bismuthinite (bismuth sulphide) (No. 62); DFT-LDA; energy of formation: -0.41 eV per atom [observed: formation enthalpy -143.2 kJ/mol]